DFT results

At the HSE06 level, ordered Rb<sub>1.5</sub>Na<sub>0.5</sub>Te [Ibam] shows a calculated band gap of 2.66 eV.